Simulation summary

| formula | space group | system | method | remark | result |
|---|---|---|---|---|---|
| Sb4Te3 | R-3m | Ge substituting for Sb (6-fold site), 1 in 28 | PBEsol | - | theoretical highest occupied to lowest unoccupied eigenvalue gap 0.000 eV |
| Sr2CoTaO6 | Fm-3m | Ir substituting for Co, 1 in 4 | HISS | doubtful: the cells may be in different spin or electronic states, so their differences needn't come from the stated change | theoretical highest occupied to lowest unoccupied eigenvalue gap 0.419 eV |
| pyrochlore In2Si2O7 | - | substitutional copper on the silicon site, 1 in 8 | HSE06 | - | theoretical highest occupied to lowest unoccupied eigenvalue gap 1.351 eV; cell spin magnetic moment 1 μB; max. atomic spin moment ms 0.537 μB |
| In7AlAs3Sb5 | P3m1 | B substituting for Al, 1 in 4 | HSE06 | - | theoretical highest occupied to lowest unoccupied eigenvalue gap 0.000 eV |
| tetragonal double perovskite Ba2HoTaO6 | - | substitutional fluorine on the oxygen site (6-fold site), 16.7% F | DD-RSH-CAM | - | theoretical highest occupied to lowest unoccupied eigenvalue gap 0.000 eV |
| lithium barium copper phosphide LiBa2CuP2 | No. 187 | substitutional zinc on the lithium site, 1 in 4 | PBEsol+D3(BJ) | - | theoretical highest occupied to lowest unoccupied eigenvalue gap 0.000 eV |
| potassium sodium magnesium phosphide KNaMg2P2 | No. 99 | neutral phosphorus monovacancy (site 2 of 2), 24-atom cell | HISS | - | theoretical highest occupied to lowest unoccupied eigenvalue gap 0.000 eV |
| GaAl2As2Sb | No. 44 | neutral arsenic monovacancy, 30-atom cell | PBEsol | - | theoretical highest occupied to lowest unoccupied eigenvalue gap 0.000 eV |
| Pb2Sn2Se3Te | No. 47 | neutral tellurium monovacancy, 32-atom cell | HSE06 | - | theoretical highest occupied to lowest unoccupied eigenvalue gap 0.000 eV |
| W2CrSe4Te2 | No. 156 | substitutional arsenic on the selenium site (site 1 of 4), 1 in 16 | HSE06 | doubtful: the moment doesn't fit the electron count, so bands are partly filled on this k-mesh | theoretical highest occupied to lowest unoccupied eigenvalue gap 0.000 eV; cell spin magnetic moment 12.5 μB; max. atomic spin moment ms 3.325 μB |
| titanium vanadium oxide Ti2VO5 | No. 15 | - | PBEsol | doubtful: it relaxed to a cell whose proportions differ from the given one's by over 8% | theoretical highest occupied to lowest unoccupied eigenvalue gap 0.000 eV |
| magnesium manganese nitride Mg3MnN3 | No. 63 | neutral nitrogen monovacancy (5-fold site), 28-atom cell | PBEsol | doubtful: the moment doesn't fit the electron count, so bands are partly filled on this k-mesh | theoretical highest occupied to lowest unoccupied eigenvalue gap 0.000 eV |
| zinc-blende HgTe | - | substitutional antimony on the mercury site, 25% Sb | PBEsol | - | theoretical highest occupied to lowest unoccupied eigenvalue gap 0.000 eV |
| InSiTe3 | No. 162 | - | LDA | - | theoretical highest occupied to lowest unoccupied eigenvalue gap 0.153 eV |
| Ga5Al3P5As3 | No. 1 | neutral gallium monovacancy (site 2 of 5), 32-atom cell | DD-r2SCANH | doubtful: a missing or small moment may come from starting with too little spin, or none | theoretical highest occupied to lowest unoccupied eigenvalue gap 0.000 eV; cell spin magnetic moment 0.000 μB; max. atomic spin moment ms 0.000 μB |
| orthorhombic InS | Pnnm | Rh substituting for In, 25% Rh | r2SCAN | - | theoretical highest occupied to lowest unoccupied eigenvalue gap 0.000 eV |
| cadmium zinc oxide Cd3ZnO4 | No. 31 | substitutional gold on the cadmium site (site 1 of 2), 1 in 12 | PBEsol | doubtful: the moment doesn't fit the electron count, so bands are partly filled on this k-mesh | theoretical highest occupied to lowest unoccupied eigenvalue gap 0.000 eV |
| scandium thallium bismuth sulfide ScTl2BiS4 | No. 10 | neutral sulfur antisite on the bismuth site, 32-atom cell | PBEsol | - | theoretical highest occupied to lowest unoccupied eigenvalue gap 0.000 eV |
| In5GaAs2Sb4 | Cm | Sn substituting for In (site 2 of 5), 1 in 15 | HSE06 | - | theoretical highest occupied to lowest unoccupied eigenvalue gap 0.000 eV |
| Hf2TiS2Se4 | No. 156 | - | r2SCAN+D3(BJ) | - | theoretical highest occupied to lowest unoccupied eigenvalue gap 0.118 eV |
| AgCuIn2Se2Te2 | No. 5 | neutral tellurium monovacancy, 32-atom cell | r2SCAN | - | theoretical highest occupied to lowest unoccupied eigenvalue gap 0.176 eV |
| strontium scandium oxide SrSc2O4 | No. 227 | substitutional cadmium on the scandium site, 1 in 8 | HSE06 | doubtful | theoretical highest occupied to lowest unoccupied eigenvalue gap 0.282 eV |
| MgCd6S3Te4 | R3m | neutral Cd vacancy (site 3 of 6), 42-atom cell | PBEsol | - | theoretical highest occupied to lowest unoccupied eigenvalue gap 0.000 eV |
| tetragonal YNbO4 | - | substitutional tellurium on the niobium site, 1 in 10 | PBEsol | - | theoretical highest occupied to lowest unoccupied eigenvalue gap 0.404 eV |